Ge2N2O (Cm), As substituting for Ge, 1 in 12 | PBEsol (remark: doubtful: it relaxed to a cell whose proportions differ from the given one's by over 8%) | substitution energy E_sub: 2.92 eV
Ca2LaRuO6 (R-3), Co substituting for Ru, 1 in 4 | r2SCAN (remark: doubtful) | substitution energy E_sub: 2.24 eV
YAl3C3 (yttrium aluminum carbide) (P63/mmc), zinc incorporated on the aluminum sublattice (3-fold site), 1 in every 24 substituted | SG4 | substitution energy E_sub: 2.25 eV
YScSb2 (yttrium scandium antimonide) (R-3m), germanium incorporated on the antimony sublattice, 1 in every 14 substituted | r2SCAN+SOC (remark: doubtful: it includes the strain energy of another functional's geometry) | substitution energy E_sub: 1.06 eV
Ta-Mo-Co compound Ta2MoCo9 (P4/mmm), iron incorporated on the cobalt sublattice (site 3 of 4), 1 in every 36 substituted | SevenNet-0 (machine-learned potential) | substitution energy E_sub: 0.00 eV
Sc-Rh-Pt compound ScRh2Pt (P4/mmm), hafnium incorporated on the scandium sublattice, 1 in every 8 substituted | PET-MAD-S 1.6 (machine-learned potential) | substitution energy E_sub: -0.47 eV
γ-Ni2O4Si, tellurium incorporated on the nickel sublattice, 1 in every 8 substituted | SCAN+rVV10 (remark: doubtful: it includes the strain energy of another functional's geometry) | substitution energy E_sub: 5.47 eV
MoS7SeW3 (Pm), bromine incorporated on the sulfur sublattice (site 6 of 7), 1 in every 28 substituted | rVV10 | substitution energy E_sub: 1.88 eV
Hf-Pd-In compound Hf2Pd3In (P-3m1), cadmium incorporated on the indium sublattice, 1 in every 6 substituted | HSE06 | substitution energy E_sub: 0.45 eV
orthorhombic GeMgN2, silicon incorporated on the germanium sublattice, 1 in every 8 substituted | SCAN (remark: doubtful: it includes the strain energy of another functional's geometry) | substitution energy E_sub: -2.60 eV
Ir-Ni compound Ir4Ni (R-3m), silver incorporated on the nickel sublattice, 1 in every 7 substituted | PBEsol | substitution energy E_sub: 0.95 eV
TaWMoN3 (tantalum tungsten molybdenum nitride) (P3), ruthenium incorporated on the molybdenum sublattice, 1 in every 6 substituted | r2SCAN | substitution energy E_sub: 0.19 eV
Ag3SnSe3 (R-3), Ga substituting for Sn, 1 in 4 | r2SCAN | substitution energy E_sub: 0.01 eV
Ca2BiSbO6 (R3), Hf substituting for Bi, 1 in 4 | vdW-DF (remark: doubtful: it includes the strain energy of another functional's geometry) | substitution energy E_sub: -6.03 eV
2H-NbS2 (P63/mmc), Se substituting for S, 1 in 16 | r2SCAN+D3(BJ) | substitution energy E_sub: 0.31 eV
A15 GeNb3, iron incorporated on the germanium sublattice, 1 in every 8 substituted | LDA (remark: doubtful: it includes the strain energy of another functional's geometry) | substitution energy E_sub: 1.04 eV
beta-BiNbO4, molybdenum incorporated on the niobium sublattice (site 2 of 2), 1 in every 4 substituted | r2SCAN | substitution energy E_sub: 3.48 eV
Fe2TlSnO6 (iron thallium tin oxide) (R3), arsenic incorporated on the tin sublattice, 1 in every 4 substituted | vdW-DF (remark: doubtful: it includes the strain energy of another functional's geometry) | substitution energy E_sub: 2.35 eV
Ga3AlP4 (gallium aluminum phosphide) (I-42m), germanium incorporated on the gallium sublattice (site 2 of 2), 1 in every 15 substituted | HSE06 (remark: doubtful: it includes the strain energy of another functional's geometry) | substitution energy E_sub: 2.16 eV
rhombohedral perovskite GaLaO3, chromium incorporated on the gallium sublattice, 1 in every 8 substituted | HSE06 | substitution energy E_sub: -1.25 eV
HfNi2Si2 (hafnium nickel silicide) (I4/mmm), tin incorporated on the silicon sublattice, 1 in every 10 substituted | LDA (remark: doubtful: it includes the strain energy of another functional's geometry) | substitution energy E_sub: 2.09 eV
MnNa2O4Si (Pc), strontium incorporated on the sodium sublattice (site 1 of 2), 1 in every 8 substituted | N12 (remark: doubtful: it includes the strain energy of another functional's geometry) | substitution energy E_sub: 0.32 eV
β-Ga2O3 (C2/m), zirconium incorporated on the gallium sublattice (4-fold site), 1 in every 12 substituted | r2SCAN (remark: doubtful) | substitution energy E_sub: -1.31 eV
Mg-Rh-In compound MgRh3In2 (P4/mmm), cadmium incorporated on the indium sublattice, 1 in every 8 substituted | r2SCAN | substitution energy E_sub: 0.81 eV